With RPBE//PBE0-D3(BJ), we obtain for the gas-phase reaction Al(N(CH3)2)2(dmap) → Al(CH3N(CH2)CH2CH(CH3)O)(N(CH3)2) + HN(CH3)2 (dmap: 1-dimethylamino-2-propoxide) (remark: the same calculation in ωB97M-V missed its lab check on main-group barriers) a transition-state enthalpy relative to reactants at 298 K, one step of 152.0 kJ mol⁻¹.

Calculations on the gas-phase reaction Zr(N(CH3)2)4 + cyclo[NHSiH2NHSiH2] → Zr(cyclo[NSiH2NHSiH2])(N(CH3)2)3 + HN(CH3)2 (second reactant: a molecular model of a silazane ring of two Si; surface modeled: silicon nitride) with ωB97M-V//ωB97X-D3(BJ) (remark: not checked against measurements; a structure keeps a stray imaginary mode) yield an enthalpy of activation at 298 K (singlet pathway, from separated reactants) of -8.7 kJ mol⁻¹.

With r2SCAN+rVV10//PBE0-D3(BJ), we obtain for the gas-phase reaction SiI3N(C(CH3)(NCH(CH3)2))(CH(CH3)2) → CH3CH(CH3)NC(CH3)NC(CH3)CH3 + SiHI3 (remark: the same calculation in ωB97M-V missed its lab check on main-group barriers) a transition-state enthalpy relative to reactants at 298 K, one step of 182.1 kJ mol⁻¹.

With CCSD(T)//PBE0-D3(BJ), we obtain for the gas-phase reaction SnMe3(OiPr) → SnHMe3 + Me2CO (remark: not checked against measurements) a HTS − H_reactants at 298 K, single step of 199.6 kJ mol⁻¹.

Calculations on the gas-phase reaction Al(N(CH3)2)2(CH3) → AlH(N(CH3)2)(CH3) + CH3NCH2 with RPBE//PBE0-D3(BJ) (remark: the same calculation in ωB97M-V missed its lab check on main-group barriers) yield a transition-state enthalpy relative to reactants at 298 K, one step of 154.8 kJ mol⁻¹.

With CCSD(T)//ωB97X-D3(BJ), we obtain for the homogeneous gas-phase protolytic reaction between NbCl₅ and H₂O₂ producing Nb(OOH)Cl₄ and HCl (remark: the same calculation in ωB97M-V missed its lab check on activation energies; its basis overbinds saddles with such heavy atoms, so the barrier is probably too low) an enthalpy of activation at 298 K (singlet pathway, from separated reactants) of 17.0 kJ mol⁻¹.

Calculations on the gas-phase reaction Hf(iPr)4 → HfH(iPr)3 + propene with ωB97M(2)//PBE0-D3(BJ) (remark: not checked against measurements; the saddle lies below the separated products) yield a HTS − H_reactants at 298 K, single step of 108.0 kJ mol⁻¹.

Calculations on the gas-phase reaction Hf(NEt2)4 + NH3 → Hf(NH2)(NEt2)3 + HNEt2 with ωB97M(2)//PBE0-D3(BJ) (remark: not checked against measurements; the barrier from the reactants' complex may be much higher) yield a ΔH‡ (298 K), one step, relative to separated reactants of 17.5 kJ mol⁻¹.

With ωB97M(2)//PBE0-D3(BJ), we obtain for the gas-phase reaction Mo(NEt2)5 → Mo(NHEt)(NEt2)4 + C2H4 (remark: not checked against measurements) a HTS − H_reactants at 298 K, single step of 272.7 kJ mol⁻¹.

Calculations on the gas-phase reaction CH3C(O)OH + cyclo[NHSiH2NHSiH2] → CH3C(O)OSiH2NHSiH2NH2 (second reactant: a molecular model of a silazane ring of two Si; surface modeled: silicon nitride) with ωB97M-V//ωB97X-D3(BJ) (remark: not checked against measurements; a structure keeps a stray imaginary mode) yield an enthalpy of activation at 298 K (singlet pathway, from separated reactants) of -25.5 kJ mol⁻¹.

With r2SCAN-D4//PBE0-D3(BJ), we obtain for the gas-phase reaction WCp2H2 + H2O → WCpH2(OH) + CpH (remark: not checked against measurements; the barrier from the reactants' complex may be much higher) a ΔH‡ (298 K), one step, relative to separated reactants of 137.8 kJ mol⁻¹.

With ωB97M-V//ωB97X-D3(BJ), we obtain for the gas-phase addition WO2Cl2 + HCl → WO(OH)Cl3 (remark: not checked against measurements; part of the path wasn't followed, so the barrier may be higher) an enthalpy of activation at 298 K (singlet pathway, from separated reactants) of 37.5 kJ mol⁻¹.